Calculated properties

Calculations on the reaction [C2H5O]* + MoCl5 → Cl* + [C2H5O]MoCl4 at a full inhibitor layer of ethanol (bound by EtOH → C2H5O* + ½ H2; 6.7 per nm²) on clean (110) surface of tungsten (at a gas pressure of 10 Pa, in a 1.48 nm² simulation cell) with transition-state theory on rev-vdW-DF2//r2SCAN+rVV10 (remark: not checked against measurements; a lower path may exist; each molecule is taken to wait as the bound ion; from a constrained structure, not a true saddle; with estimated vibrations) yield a log10 of the fraction of impinging molecules that react at 400 °C of -7.0. Calculations on the gas-phase dissociation FNO2⁻ (much stretched) → FNO + O⁻ with ωB97M-V//ωB97X-D3(BJ) (remark: not checked against measurements) yield a ΔE of dissociation at 0 K of 3.17 eV. With r2SCAN on r2SCAN+rVV10 geometries, we obtain for a C atom (bonded to 3 H and C; 4.0 Å above the adsorbate-free surface's top heavy atom) of intact adsorbed Si(OEt)4 on bare RuAl (110) substrate (at a coverage of 1.00/nm²) (remark: at best metastable, as a reacted form is lower; the hole is probably overscreened in this small cell; a charge-transfer final state, so the main line may lie higher) a q_Bader(C) with the core hole (hole charge included) of -1.09 e and a gain in QTAIM electron population of the adsorbate due to the core hole (exaggerates the charge transfer) of 0.49. With rev-vdW-DF2, we obtain for the reaction Ti(NH2)CpCl3* → TiCp(NH)Cl3* + H* on N/Ti-terminated TiN(100) a transition-state N–H bond length for the bond being broken of 1.40 Å, a rigid-slab imaginary frequency at the first-order saddle point, given as a positive number of 1459 cm^-1, a q_ads(TS), net Bader charge of -0.96 e and an E_ZPE(TS) − E_ZPE(IS) of -0.15 eV. With LAK on r2SCAN geometries, we obtain for 1.5×10²¹ cm⁻³ Bi-doped Si3Ge (P-4m2 host, Si-site dopant fraction 4.17%) (ordered alloy, periodic array of neutral dopants, site beside 2 Si and 2 Ge, at the undoped r2SCAN lattice, site symmetry mm2, no spin-orbit coupling) (remark: not checked against measurements; another form is close in energy, and other methods may prefer it) a valence-band shift ΔEv relative to the undoped crystal, aligned at the host cores of -0.032 eV, a valence-band-edge spectral weight after doping of 96 %, a Bi character at the top of the valence band of 6.5 %, a ΔE_CBM (doped minus undoped, host cores aligned) of -0.071 eV, a Bloch spectral weight of the CB edge of 96 % and a fraction of the conduction band edge state on bismuth of 2.8 %. With r2SCAN+rVV10, we obtain for tetragonal HfO2:Ti (P42/nmc, Ti at 12.5% of cations) (cell and ions relaxed to zero stress, single Hf28Ti4O64 SQS cell) (remark: not checked against measurements; the tetragonal cell is distorted, and is tetragonal only on average; the cell is held, and may deform if free; the atoms moved further after the cell was relaxed, which leaves some stress) a ⟨ε∞⟩ of 4.91. With r2SCAN ΔSCF on r2SCAN+rVV10 geometries, we obtain for a surface Zn atom (bonded to 3 O, and to F of the adsorbate; 1.6 Å below the adsorbate-free surface's top heavy atom) beside intact adsorbed BF3 on clean amorphous InGaZnO4 (at a coverage of 0.86/nm²) (remark: its lab check passed, but had no case like this; one small patch, and a learned potential made the glass) a Zn 2p3/2 core-level shift with respect to the substrate line of 0.51 eV, a Zn 2p3/2 XPS shift due to initial-state effects, measured from the substrate's own peak of 0.11 eV and a Zn 2p3/2 XPS shift due to final-state effects, measured from the substrate's own peak of 0.40 eV. With PBE0-D3(BJ)//ωB97X-D3(BJ), we obtain for gaseous Zr(NEtMe) (name: (ethylmethylamido)zirconium) (remark: a ground state's spin is unsure) a relative electronic energy of the quartet state (doublet = 0) of -0.04 eV. Calculations on rutile-phase TiO2 with 1 substitutional Hf on the Ti sublattice per 8-formula-unit supercell (single-domain (110) film, -2% epitaxial strain, C2/m phase, parent rutile axes a ≤ b, T = 0 K, fixed strain) with DFT (PBEsol) (remark: the same calculation in r2SCAN+rVV10 missed its lab check; for one orientation of the dopants; undoped rutile TiO2 comes out much too soft) yield a mean static relative permittivity of 113, a static k value in the film thickness direction of 126, a static dielectric constant along a of 111, a static dielectric constant along b of 111 and a static dielectric constant along c of 117. With r2SCAN-D4//PBE0-D3(BJ), we obtain for the gas-phase reaction SiCl3(O2CH) → SiHCl3 + CO2 (remark: not checked against measurements) an enthalpy of activation at 298 K (one step) of 214.3 kJ mol⁻¹. Calculations on the gas-phase dissociative ionization e⁻ + HfCpH → HfH⁺ + Cp + 2 e⁻ with r2SCAN-D4//ωB97X-D3(BJ) (remark: not checked against measurements; a ground state's spin is unsure; a structure keeps a stray imaginary mode) yield a 0 K thermochemical limit for the reaction of 11.33 eV. With scalar-relativistic r2SCAN, we obtain for an isolated pair of neutral C and Sr atoms (lowest electronic state found, the interaction energy over the bare nuclei's repulsion) (remark: not checked against measurements) a screening function χ at an internuclear separation of 0.125 Å of 0.406, a screening function χ at an internuclear separation of 0.15 Å of 0.351, a screening function χ at an internuclear separation of 0.2 Å of 0.272, a screening function χ at an internuclear separation of 0.25 Å of 0.220, a screening function χ at an internuclear separation of 0.3 Å of 0.179 and a screening function χ at an internuclear separation of 0.35 Å of 0.144. With r2SCAN + Boltzmann transport with a constant mean free path, we obtain for cubic SrBi3 in Pm-3m (crystal structure from r2SCAN) (remark: this method missed its lab check; without dispersion, so weakly bound layers or chains may lie too far apart; the bands' parts of the mean Hall coefficient nearly cancel, so unequal scattering could change even its sign) an apparent carrier conc. n_Hall at 295 K (from magnitude of avg. RH) of 5.02 ×10²² cm⁻³ and a Hall mobility at 295 K divided by the mean free path in nm of 0.956 cm²/Vs. With PBE0-D3(BJ)/SMD//B3LYP-D4, we obtain for the aqueous cleavage of the Si-H bond of Si(SiH3)(NH2)(OH)-H (a cluster model of silicon with nitrogen) by HF (associative pathway, 3 additional explicit waters, etchant concentration 1 mol/L) (remark: this method missed its lab check; probably overstates the barrier, as another protonated group would leave first) an overall free-energy barrier ΔG‡ (25 °C, largest climb from the reactants or any earlier minimum, even an off-pathway one) of 90.2 kJ mol⁻¹ and a log10 k (Eyring, per bond, k in s⁻¹, 25 °C, 1 M etchant) of -3.0. With r2SCAN molecular dynamics, we obtain for one impact of a neutral 5 eV Ar atom on graphite cut parallel to the (0001) plane (45° off-normal incidence, aimed along a line 1.47 Å from one top-layer C atom and 0.92 Å from another, substrate temperature 0 K) (remark: one trajectory, not a mean) a peak depth of the impinging Ar relative to the slab's highest atom (negative on the vacuum side) of -2.01 Å and a minimum projectile–C separation during the impact of 2.35 Å. With r2SCAN meta-GGA, we obtain for aluminum- and fluorine-doped tetragonal ZrO2 (space group P42/nmc) with Al on 3.12% of the cation sites and F on 1.56% of the anion sites (cell and ions relaxed to zero stress, single Zr31AlO63F SQS cell) (remark: not checked against measurements) a shortest pseudocubic lattice parameter of 5.087 Å, a pseudocubic lattice parameter bpc, with apc ≤ bpc ≤ cpc of 5.087 Å and a longest pseudocubic lattice constant of 5.227 Å. Calculations on an interstitial F atom neighboring an interstitial H atom (F_i–H_i) in α-quartz silica (net magnetization 1 μB (q = +1), 0 μB (q = 0), metastable geometry for q = +1) with DD-r2SCAN + one-dimensional multiphonon theory with HSE06 coupling (remark: from an extrapolated curve; near or past the s-wave limit, so it only shows fast capture; such values missed their lab check badly, and real capture can be far faster) yield a direct multiphonon hole capture cross-section at 300 K, charge state 0 of 2.8e-14 cm². Calculations on an isolated neutral S–La atom pair (lowest-lying electronic state obtained) with scalar-relativistic r2SCAN yield a HOMO energy at 2 Å of -3.27 eV and a HOMO energy at 2.2 Å of -3.52 eV. Calculations on beryllium- and germanium-codoped wurtzite AlN, with 4.17% and 4.17% of cation sites occupied, respectively (cell and ions relaxed to zero stress, single Al44Be2Ge2N48 SQS cell) with r2SCAN meta-GGA yield an open-circuit longitudinal sound velocity along the c axis of 10.97 km s⁻¹. With r2SCAN+rVV10, we obtain for the reaction N-H* + N-SiH3* → (N)2SiH2* + H2 (later ligand exchange; following N-H* + SiH3(NiPr2) → N-SiH3* + HNiPr2; the grafted Si is bonded to one NH of the surface) on β-Si3N4(0001) terminated with 6.0 NH2 and 6.0 NH groups per nm² (1.50 nm² surface cell) a lower-bound estimate of the transition structure's imaginary frequency of 369 cm^-1. With r2SCAN+rVV10//rev-vdW-DF2, we obtain for Ta(CH3)Cl4 adsorbed on Al-terminated Al3Ta(110) (remark: the same calculation in rev-vdW-DF2 missed its lab check) a formation energy w.r.t. Ta(s) + CH4(g) + HCl(g) + H2(g) of -4.83 eV. With rev-vdW-DF2, we obtain for O2* on O-precovered Rh(111), 6.0 O nm⁻² (surface cell area 1.01 nm²) (remark: this method missed its lab check on clean surfaces) an adsorbate binding energy (negative = attractive) of -1.35 eV. With r2SCAN meta-GGA, we obtain for the intrinsic stacking fault (ISF) on (111) in cubic gallium antimonide in F-43m (biaxially compressed by 2% in the plane) a normal displacement across the fault (positive for expansion) of 0.016 Å and a −eΔφ across the fault, going toward the cation face (φ = electrostatic potential) of -0.026 eV. With r2SCAN on r2SCAN+rVV10 geometries, we obtain for a surface Si atom (bonded to Cl and 2 Si, and to C of the adsorbate; 1.8 Å below the adsorbate-free surface's top heavy atom) beside reacted CF3COOH (inserted into a surface Si-Si bond) on Si(100)-(2×1), with one Cl on each dimer atom (coverage 0.85 per nm²) (remark: other products may be lower) a net Bader charge of the silicon atom in the ground state of 1.23 e and a q_Bader(Si) with the core hole (hole charge included) of 0.23 e. With LAK on r2SCAN geometries, we obtain for an In atom (bonded to 5 O; 3.90 Å from the defect) at an O vacancy holding two H (charge +2; as one H on metal and a hydroxyl; the missing O was bonded to 4 In; nearest metals In at 2.1 Å, In at 2.2 Å, In at 2.7 Å, In at 3.1 Å and In at 3.5 Å) in amorphous In-Zn oxide (In:Zn = 2:1) (remark: such values missed their lab check, which had only other elements; a learned potential made the glass) a ¹¹⁵In nuclear quadrupole coupling constant (C_Q) of -125 MHz. Calculations on gaseous SbOCl3⁻ (doublet, anion of: trichlorooxoantimony) with ωB97X-D3(BJ) yield a lowest Hirshfeld spin population among the chlorine atoms of 0.08 and a highest Hirshfeld atomic spin density on any Cl atom of 0.22. With r2SCAN+rVV10, we obtain for the reaction Ga(CH3)3(g) → Ga(CH3)2* + CH3* (dissociative adsorption; Ga(CH3)2 goes to the Ge atom and CH3 to the Si atom) at neighbouring atoms of two dimers in one row (bare Si and bare Ge) on otherwise H-covered Si(001) with a (2×1) reconstruction (2.36 nm² surface cell) a d(Ga-Ge) of the new bond, product of 2.44 Å and a d(C-Si) of the new bond, product of 1.89 Å. Calculations on the gas-phase reaction Zn(iBu)2 → Zn(iBu) + iBu with r2SCAN-D4//PBE0-D3(BJ) (remark: the same calculation in ωB97M-V missed its lab check) yield a bond dissociation energy at 298 K (as an enthalpy) of 265.3 kJ mol⁻¹. Calculations on an In atom (neighbours O at 2.09, 2.10, 2.19 and 2.19 Å; H at 1.79 Å; nearest metal In at 3.25 Å; 1.79 Å from the defect) at an O vacancy holding one H (charge -1; as H on metal; the missing O was bonded to 3 In; nearest metals In at 1.7 Å, In at 1.9 Å, In at 2.4 Å, Ga at 3.4 Å and In at 3.4 Å) in amorphous indium-gallium oxide (1:1 In:Ga) with HSE06 ΔSCF on r2SCAN geometries (remark: not checked against measurements; a learned potential made the glass; metals trap two of the electrons, and in HSE06 such forms are almost never as stable as charge +1; without the cell's charged background, about 0.2 eV higher per unit of positive charge) yield an In 3d binding energy relative to the average for indium in the defect-free film of -0.80 eV. With HSE06 on r2SCAN geometries, we obtain for an In atom (with a share of the trapped electrons; neighbours O at 2.16, 2.19 and 2.21 Å; nearest metal Zn at 2.64 Å; 3.49 Å from the defect) at interstitial H (charge -1; as a hydroxyl; nearest metals Zn at 2.4 Å, Zn at 2.5 Å, Zn at 2.5 Å, Ga at 2.7 Å and In at 2.8 Å) in amorphous InGaZnO_x (In/Ga/Zn molar ratio 5/1/6) (remark: such values missed their lab check, which had only other elements; a learned potential made the glass; it may ionize in a larger cell; metals trap two of the electrons, and in HSE06 such forms are almost never as stable as charge +1; includes a lasting rearrangement of the glass) a ¹¹⁵In nuclear quadrupole coupling constant (C_Q) of -245 MHz and an electric field gradient asymmetry parameter of 0.56. Calculations on a vacuum-separated HfO2 (001) slab containing 4 cation layers and constructed from the monoclinic structure (space group P21/c) (adsorbate-free) with r2SCAN+rVV10 (remark: not checked against measurements; the k-mesh can miss a band edge) yield an electron affinity E_vac − EC (bulk EC, avg. of both faces) of 3.25 eV. Calculations on a neutral Al atom on Ga's site in clean GaN(0001)-2×2 with Ga adatoms, strained by +3.0% in its plane (1.11 nm² surface cell) with r2SCAN+rVV10 yield a Bader charge of the Al atom (in an adatom's place) of 1.15 e, a Bader charge of the Al atom (in the top atomic layer (a site that bears an adatom)) of 2.28 e, a Bader charge of the Al atom (in the top atomic layer (a threefold site)) of 2.44 e, a Bader charge of the Al atom (in the third atomic layer) of 2.50 e and a Bader charge of the Al atom (in the fifth atomic layer) of 2.49 e.